DFT results

Au4Cu3 (space group I4/mmm) by EAM (force field) (remark: doubtful: it relaxed to a cell whose proportions differ from the given one's by over 8%) → lowest optical phonon at the zone centre (negative if imaginary) 45.87 cm⁻¹
tetragonal BaLa₂FeS₅ (space group I4/mcm, No. 140), FM by HSE06 → largest spin moment on one atom 3.458 μB
monoclinic Cs₂CaZn₂S₄ (space group C2/m, No. 12) by HSE06 → calculated smallest direct gap 3.591 eV, hole mass (harmonic mean over directions) 0.842 m_e
keatite (SiO₂) by HSE06 → calculated band gap 7.50 eV [expt.: SiO2 (amorphous, fused silica): band gap 9.0 eV (298 K)]